Pb3ZrTi2O9 (lead zirconium titanium oxide) [Cm] by r2SCAN => mh* (Fröhlich model) 0.62 m0, electron effective mass in the Fröhlich model 1.3 m0
CsErCdTe3 (cesium erbium cadmium telluride) [Cmcm] by r2SCAN => mh* (Fröhlich model) 0.53 m0, electron effective mass in the Fröhlich model 0.61 m0